DFT results

With r2SCAN, we obtain for BCaNiRh2 [P4/mmm] a C_abs/V of a small sphere in water (400–700 nm) of 16 μm²/μm³ and a C_abs/V of a small sphere in water (700–1350 nm) of 3.8 μm²/μm³.
Calculations on Ac2IrTe [R-3m] with r²SCAN+rVV10 yield a C_abs/V of a small sphere in water (400–700 nm) of 11 μm²/μm³ and a C_abs/V of a small sphere in water (700–1350 nm) of 6.8 μm²/μm³.
With r2SCAN, we obtain for Rh2FeGa [P4/mmm] a C_abs/V of a small sphere in water (400–700 nm) of 9.8 μm²/μm³ and a C_abs/V of a small sphere in water (700–1350 nm) of 3.2 μm²/μm³.
Calculations on Ta4VRu3 [P4/mmm] with r2SCAN yield a C_abs/V of a small sphere in water (400–700 nm) of 9.2 μm²/μm³ and a C_abs/V of a small sphere in water (700–1350 nm) of 3.2 μm²/μm³.
Calculations on Hf [P63/mmc] with r2SCAN yield a C_abs/V of a small sphere in water (400–700 nm) of 16 μm²/μm³ and a C_abs/V of a small sphere in water (700–1350 nm) of 5.5 μm²/μm³.
Calculations on Ca3Cu2In3 [C2/m] with r2SCAN yield a C_abs/V of a small sphere in water (400–700 nm) of 27 μm²/μm³ and a C_abs/V of a small sphere in water (700–1350 nm) of 5.3 μm²/μm³.
With r²SCAN+rVV10, we obtain for La3CTe2 [C2/c] a C_abs/V of a small sphere in water (400–700 nm) of 10 μm²/μm³ and a C_abs/V of a small sphere in water (700–1350 nm) of 5.1 μm²/μm³.
Calculations on MgPt9Al2 [P4/mmm] with r2SCAN yield a C_abs/V of a small sphere in water (400–700 nm) of 11 μm²/μm³ and a C_abs/V of a small sphere in water (700–1350 nm) of 4.9 μm²/μm³.
With r²SCAN+rVV10, we obtain for AsP [P3m1] a C_abs/V of a small sphere in water (400–700 nm) of 3.5 μm²/μm³ and a C_abs/V of a small sphere in water (700–1350 nm) of 0.07 μm²/μm³.
Calculations on Nb2Pd9Zr [I4/mmm] with r2SCAN yield a C_abs/V of a small sphere in water (400–700 nm) of 6.8 μm²/μm³ and a C_abs/V of a small sphere in water (700–1350 nm) of 3.3 μm²/μm³.
Calculations on AuNb2Pt [I4/mmm] with r2SCAN yield a C_abs/V of a small sphere in water (400–700 nm) of 15 μm²/μm³ and a C_abs/V of a small sphere in water (700–1350 nm) of 4.0 μm²/μm³.
With r2SCAN, we obtain for Fe2Ir [Cmcm] a C_abs/V of a small sphere in water (400–700 nm) of 12 μm²/μm³ and a C_abs/V of a small sphere in water (700–1350 nm) of 5.3 μm²/μm³.
Calculations on GaZn4 [R-3m] with r2SCAN yield a C_abs/V of a small sphere in water (400–700 nm) of 5.5 μm²/μm³ and a C_abs/V of a small sphere in water (700–1350 nm) of 1.0 μm²/μm³.
With r2SCAN, we obtain for CuGa4Pd3Sr2 [P-4m2] a C_abs/V of a small sphere in water (400–700 nm) of 33 μm²/μm³ and a C_abs/V of a small sphere in water (700–1350 nm) of 3.7 μm²/μm³.
Calculations on Y2Ir3ZnSi4 [P-4m2] with r2SCAN yield a C_abs/V of a small sphere in water (400–700 nm) of 23 μm²/μm³ and a C_abs/V of a small sphere in water (700–1350 nm) of 5.5 μm²/μm³.
With r2SCAN, we obtain for CuPd2Sn [Pmma] a C_abs/V of a small sphere in water (400–700 nm) of 20 μm²/μm³ and a C_abs/V of a small sphere in water (700–1350 nm) of 5.0 μm²/μm³.
With r²SCAN+rVV10, we obtain for As2GeLa6S3 [C2/m] a C_abs/V of a small sphere in water (400–700 nm) of 12 μm²/μm³ and a C_abs/V of a small sphere in water (700–1350 nm) of 14 μm²/μm³.
Calculations on Ti5FeZn4 [P4/mmm] with r2SCAN yield a C_abs/V of a small sphere in water (400–700 nm) of 14 μm²/μm³ and a C_abs/V of a small sphere in water (700–1350 nm) of 4.6 μm²/μm³.
Calculations on Al10CaRh2 [Cmcm] with r2SCAN yield a C_abs/V of a small sphere in water (400–700 nm) of 9.8 μm²/μm³ and a C_abs/V of a small sphere in water (700–1350 nm) of 3.2 μm²/μm³.
With r2SCAN, we obtain for Nb2GaC [R-3m] a C_abs/V of a small sphere in water (400–700 nm) of 12 μm²/μm³ and a C_abs/V of a small sphere in water (700–1350 nm) of 6.5 μm²/μm³.
With r2SCAN, we obtain for Al6Rh5 [Immm] a C_abs/V of a small sphere in water (400–700 nm) of 21 μm²/μm³ and a C_abs/V of a small sphere in water (700–1350 nm) of 6.3 μm²/μm³.
With r2SCAN, we obtain for B6ReTb2 [Pbam] a C_abs/V of a small sphere in water (400–700 nm) of 10 μm²/μm³ and a C_abs/V of a small sphere in water (700–1350 nm) of 5.7 μm²/μm³.
With r2SCAN, we obtain for Ge2InLa [P4/mmm] a C_abs/V of a small sphere in water (400–700 nm) of 15 μm²/μm³ and a C_abs/V of a small sphere in water (700–1350 nm) of 2.8 μm²/μm³.
With r2SCAN, we obtain for VMoIr2 [P4/mmm] a C_abs/V of a small sphere in water (400–700 nm) of 7.9 μm²/μm³ and a C_abs/V of a small sphere in water (700–1350 nm) of 4.0 μm²/μm³.
Calculations on InNi2Pr [Pmma] with r2SCAN yield a C_abs/V of a small sphere in water (400–700 nm) of 18 μm²/μm³ and a C_abs/V of a small sphere in water (700–1350 nm) of 5.4 μm²/μm³.
With r2SCAN, we obtain for Zr8Co2Ru [C2/m] a C_abs/V of a small sphere in water (400–700 nm) of 11 μm²/μm³ and a C_abs/V of a small sphere in water (700–1350 nm) of 3.9 μm²/μm³.
Calculations on CCuY [C2/m] with r2SCAN yield a C_abs/V of a small sphere in water (400–700 nm) of 21 μm²/μm³ and a C_abs/V of a small sphere in water (700–1350 nm) of 7.8 μm²/μm³.
With r2SCAN, we obtain for AlAu3Nb12 [Pmmm] a C_abs/V of a small sphere in water (400–700 nm) of 11 μm²/μm³ and a C_abs/V of a small sphere in water (700–1350 nm) of 3.2 μm²/μm³.
Calculations on Ca3Mg4Zn4 [Immm] with r2SCAN yield a C_abs/V of a small sphere in water (400–700 nm) of 21 μm²/μm³ and a C_abs/V of a small sphere in water (700–1350 nm) of 4.2 μm²/μm³.
Calculations on PtRhSr2Zn6 [Fm-3m] with r2SCAN yield a C_abs/V of a small sphere in water (400–700 nm) of 14 μm²/μm³ and a C_abs/V of a small sphere in water (700–1350 nm) of 11 μm²/μm³.
With r2SCAN, we obtain for Au2Ge2PtSn2 [C2/m] a C_abs/V of a small sphere in water (400–700 nm) of 13 μm²/μm³ and a C_abs/V of a small sphere in water (700–1350 nm) of 3.3 μm²/μm³.
With r2SCAN, we obtain for Al2BaGaPd2 [Cmcm] a C_abs/V of a small sphere in water (400–700 nm) of 19 μm²/μm³ and a C_abs/V of a small sphere in water (700–1350 nm) of 6.4 μm²/μm³.